| Crystal | Symmetry | Method | Remark | Formation energy referenced to the I4mm phases of BaHN and CaHN [meV per atom] |
|---|---|---|---|---|
| CaBaH2N2 | I41md | DFT-HSE06 | doubtful: it includes the strain energy of another functional's geometry | 62.87 |
| Ba3CaH4N4 | I4mm | DFT-r2SCAN | doubtful: the cell and its end members may not have kept one structure | 44.40 |